First-principles data

We ran HISS on the (110) surface of HfZr3CN3 (P4mm) (6.9 Å film) and found that its electronic DOS in a window of about ±0.2 eV centered on the Fermi energy is 0.179 states/eV per atom. We ran r²SCAN+rVV10 on the IrCo2Ni2Al5 (110) surface (P4mm) (8.2 Å thin film) and found that its electronic DOS in a window of about ±0.2 eV centered on the Fermi energy is 0.407 states/eV per atom, its DOS spin polarization near EF is 14.96 % and its largest single-site spin moment (m_max) is 1.165 μ_B. When the (110) surface of Ta4WMo (P4/mmm) (9.1 Å film) is calculated with PBEsol, the electronic DOS in a window of about ±0.2 eV centered on the Fermi energy is 0.888 states/eV per atom. When the Zr8N2O3 (110) surface (C2/m) (5.5 Å thin film) is calculated with HSE06, the electronic DOS in a window of about ±0.2 eV centered on the Fermi energy is 0.538 states/eV per atom. We ran LDA on a nanosheet of Bi2Te3-type indium(III) telluride (R-3m) (thickness of 2 layers) and found that its electronic DOS in a window of about ±0.2 eV centered on the Fermi energy is 0.445 states/eV per atom. When copper disulfide (R-3m) is calculated with HISS, the electronic DOS in a window of about ±0.2 eV centered on the Fermi energy is 0.346 states/eV per atom and the average electron speed at the Fermi level is 7.409 10⁵ m/s. We ran HSE06 on the (010) surface of FeCoPt2 (Cm) (4.0 Å film) and found that its electronic DOS in a window of about ±0.2 eV centered on the Fermi energy is 0.331 states/eV per atom, its DOS spin polarization near EF is -29.69 % and its largest single-site spin moment (m_max) is 3.554 μ_B. We ran HSE06 on the Y4RuCu2Zn (11-20) surface (R-3m) (4.9 Å thin film) and found that its electronic DOS in a window of about ±0.2 eV centered on the Fermi energy is 0.666 states/eV per atom.